Simulation summary

| Crystal | Space group | System | Functional | Remark | Result | experiment |
|---|---|---|---|---|---|---|
| Au3TaS3Te | R3m | - | PET-MAD-S 1.6 (machine-learned potential) | - | lowest q = 0 optical phonon frequency ν_opt (minus sign if imaginary) 27.30 cm⁻¹ | - |
| KBaP | F-43m | - | PBEsol | doubtful | hole eff. mass (directional harmonic avg.) 1.200 m0 | - |
| CrCo2Al | I4/mmm | - | PBEsol+DMFT | - | maximum dynamically screened moment of a d shell in the paramagnetic state 2.238 Bohr magnetons; largest instantaneous d-shell magnetic moment 2.840 Bohr magnetons | - |
| MgCd2S2Se | I-4m2 | - | r2SCAN | - | incompressibility 58 GPa | - |
| MgAgZn2 | I4/mmm | - | PET-MAD-S 1.6 (machine-learned potential) | - | atomic volume 16 Å3/atom | - |
| Ag3In | P-6m2 | using the Ag3Al cell parameters | PBEsol | - | density of states within about 0.2 eV of the Fermi energy 0.210 states/eV per atom; average band velocity magnitude at EF 11.60 10⁵ m/s | - |
| SnO2 | P42/nmc | - | r2SCAN | - | ⟨ε∞⟩ 4.751; static refractive index n(0) averaged over directions 2.180 | SnO2 (P42/mnm): refractive index 2.09 (at 589 nm); SnO2 (rutile, P42/mnm): electronic permittivity 3.92 (low temperature) |
| Al7As6Sb | R3m | - | r2SCAN50+SOC | - | calculated band gap Eg 2.8 eV | - |
| LaCaAuAg | F-43m | - | PET-OMat-S (machine-learned potential) | - | G_VRH 20.62 GPa; Young's modulus (Voigt–Reuss–Hill average) 54.62 GPa; C11 74.57 GPa; C12 40.57 GPa; C44 23.46 GPa; Voigt-Reuss-Hill Poisson ratio ν_VRH 0.325 | - |
| YAlTe3 | P2_1/m | - | PBEsol | without LO-TO splitting | highest phonon wavenumber at q = 0 (without LO–TO splitting) 378 cm⁻¹ | - |
| CuGePTe | R3m | - | SevenNet-0 (machine-learned potential) | - | lowest q = 0 optical phonon frequency ν_opt (minus sign if imaginary) 33.96 cm⁻¹ | - |
| MgLaAg2Cu2 | P-3m1 | - | PET-MAD-S 1.6 (machine-learned potential) | - | incompressibility 74 GPa | - |